bare Cu(111), HCOOH adsorbed, 0.88 nm² cell by rev-vdW-DF2//r2SCAN+rVV10 (remark: this method missed its lab check on desorption) → adsorption energy of the intact molecule, negative when bound -0.40 eV
cubic Mg4Rh7P6 (magnesium rhodium phosphide) (Im-3m, cubic), r2SCAN-relaxed structure by r2SCAN+SOC → areal ballistic conductance for transport normal to the (001) plane 0.229 ×10¹⁵ S/m², areal ballistic conductance for transport normal to the (110) plane 0.245 ×10¹⁵ S/m², areal ballistic conductance for transport normal to the (111) plane 0.256 ×10¹⁵ S/m²
polar orthorhombic Pca2₁ HfO2 with an O vacancy at the 180° domain wall on (010), reversal of the tetragonal pattern with no offset of the polar layers, giving a local Pbca motif, +2 charge state, defect at (0.25, 0.25, 0.25) referred to the nonpolar parent lattice, oxygen site with 4-fold coordination, wall coverage of one defect per 53 Å² by HSE06 on r2SCAN+rVV10 geometries (remark: not checked against measurements; uncorrected for its images' field, which can attract the wall) → binding energy of the defect to the domain wall, positive for attraction -0.002 eV, unsigned energy difference of the defect between the two domains 0.001 eV
polar orthorhombic (Pca21) ZrO2 with Si on 6.25% of the cation sites, (111) film at -1% biaxial strain, one quasi-random Zr30Si2O64 cell, single domain, axis 1 the long one and 3 along the polarization as counted from fluorite by LDA (remark: not checked against measurements) → second-order elastic constant C44 78 GPa, second-order elastic constant C55 58 GPa, second-order elastic constant C66 105 GPa
a-Si3N4 with an areal density of 4.3 per nm² for NH2 and 4.3 per nm² for NH, reaction Ru(tmm)(CO)3 → Ru(tmm)(CO)2* + CO (Ru(tmm)(CO)3 = tricarbonyl(trimethylenemethane)ruthenium) at a full inhibitor layer of pivalic acid (bound by tBuCOOH + NH2* → C5H9O2* + NH3; 3.4 per nm²), less one molecule per cell,, slab cell with a surface area of 1.16 nm² by ωB97M-V//r2SCAN+rVV10 (remark: not checked against measurements; its edge-sharing tetrahedra may be unusually reactive; one patch of a glass that a learned potential made; the slab has a lower form) → reaction energy before product desorption, relative to the separated reactants 0.69 eV, ΔE_rxn (separated reactants → separated products) 0.70 eV
amorphous phase of InGaZnO4 (3 K/ps quench), O atom (bonded to 2 In, 1 Ga and 1 Zn; 3.62 Å from the defect) at an O vacancy holding one H (charge +1; as H on metal; the missing O was bonded to 3 In; nearest metals In at 2.1 Å, In at 2.1 Å, In at 2.2 Å, Zn at 2.9 Å and Ga at 3.4 Å) by r²SCAN (remark: not checked against measurements; a learned potential made the glass; without the cell's charged background, about 0.2 eV higher per unit of positive charge; with the core hole its sign may differ) → O 1s BE shift (initial state only) vs. mean O BE of the defect-free film 0.34 eV, defect-induced initial-state shift in the O 1s binding energy of the same atom 0.17 eV
bare molybdenum(110), inhibitor layer of hexanethiol (bound by HexSH → C6H13* + S* + ½ H2), slab cell with a surface area of 1.54 nm² by r2SCAN+rVV10 (remark: this method missed its lab check on layers' densities and losses; the first product reacted further; this form may be reached only by further steps) → saturation coverage, until sites run out or further molecules gain over 1.6 eV less than the first 2.6 molecules per nm²
wurtzite GaN (P63mc), vacancy of Ga next to interstitial F, charge +1, spin 3/2, about C3v symmetry, nucleus: Ga with 4 N at 1.94 to 1.98 Å, 4.94 Å from the atom with the most spin by HSE06 (remark: a state with opposed spins is lower; the ground state is unsure) → ⁶⁹Ga nuclear quadrupole coupling eQV_zz/h 10.4 MHz, η 0.00, site spin magnetisation (Voronoi-cell integration) 0.001 electrons, atomic p spin population ρp (PAW sphere) 0.001 electrons
interstitial C at the asymmetric 52.2° grain boundary (3 -4 0)/(2 -11 10) (Σ75) in CsCl-type RuAl, site ranked 1 of 125 from the most stable by a learned potential, 0.75 solute atoms per nm² by PBEsol (remark: not checked against measurements) → energy of segregation from the most favourable site in bulk RuAl (negative if exothermic) -1.50 eV
2H-WS2 (P63/mmc), H on S's site by r2SCAN+rVV10 with HSE06 band edges (remark: this method missed its lab check) → (0/+) CTL above the VBM 0.35 eV, (0/+) CTL below the CBM 1.23 eV, (-/0) CTL above the VBM 1.03 eV, (-/0) CTL below the CBM 0.55 eV
solution-phase Ge–H scission by HF (germanium model cluster Ge(GeH3)(OH)2–H, water as solvent), 3 extra explicit H2O, [etchant] = 1 M, associative pathway by ωB97M-V/SMD//B3LYP-D4 (remark: this method missed its lab check) → Gibbs energy change ΔG for forming the prereaction complex from the separated reactants at 25 °C 21.0 kJ/mol, Gibbs free energy of the intermediate (adduct) relative to the separated reactants at 25 °C 61.5 kJ/mol, free energy of the second transition state (Ge–H bond breaking and hydrogen transfer) with respect to the isolated reactants at 25 °C 119.5 kJ/mol, G_rel of the product complex (25 °C, reference: infinitely separated reactants) -18.4 kJ/mol
Si DB backed by three Si atoms near the Si(001)/HfSiO4 interface, 0.6 Å into the Si from interface 1, the upper (001) face of Si against HfSiO4, total charge 0, reaction: Si• + HF → Si-F + H by HSE06 (remark: one path at one site in one model; the released atom ends up bonded, not free; not checked against measurements) → reaction energy ΔEr (EFS − EIS) 0.81 eV
tetragonal Y-Co-Ga compound Y2CoGa8 (P4/mmm, tetragonal), r2SCAN-relaxed structure by LAK + Boltzmann transport with a constant mean free path (remark: the same calculation in r2SCAN missed its lab check; so anisotropic that a polycrystal's value can lie far from the mean) → single-band carrier concentration at 295 K from the absolute value of the mean RH 1.87 ×10²² cm⁻³, μH(295 K) per nm of mean free path 2.25 cm2/V·s
a single Cu adatom on Ta(110) with Sn in a quarter of its top layer by r2SCAN+rVV10 (remark: the added element's arrangement is assumed) → dTS(ad–Ta), shortest, lowest-barrier hop 2.43 Å, transition-state height above the clean surface's topmost atom, for the lowest-barrier hop 1.62 Å, q_Bader at the saddle point of the easiest hop -0.29 e, adatom spin moment magnitude (Hirshfeld) at the lowest-barrier hopping saddle point 0.00 Bohr magnetons
ligand redistribution Ga(CH3)3(g) + Si2H6(g) → GaH(CH3)2(g) + CH3SiH2SiH3(g) by CCSD(T)//ωB97X-D3(BJ) (remark: not checked against measurements) → ΔH of reaction at 298 K -2.0 kJ/mol
α-quartz SiO2 (P3221), interstitial Li, charge 0, spin 1/2, about C1 symmetry, nucleus: O with 2 Si at 1.61 to 1.63 Å, 3.29 Å from the atom with the most spin by r2SCAN on HSE06 geometries (remark: this charge is never the stable one; its structure isn't quite that of the measured centre) → ¹⁷O quadrupolar coupling constant CQ -5.29 MHz, site spin magnetisation (Voronoi-cell integration) 0.026 electrons